First-principles data

When neutral antisite sodium on the gallium sublattice in tetragonal GaNa3I4 (I4/mmm, no. 139) (cell size N_atoms = 32) is calculated with r2SCAN, the average nearest-neighbor outward relaxation at the defect site is -0.040 Å and the max. displacement of host atoms is 0.041 Å.
When the (101) surface plane of tetragonal Zn4Rh5Si (P4/mmm, no. 123) (t_film = 5.8 Å) is calculated with PBEsol, the electronic DOS in a window of about ±0.2 eV centered on the Fermi energy is 0.844 states/eV per atom.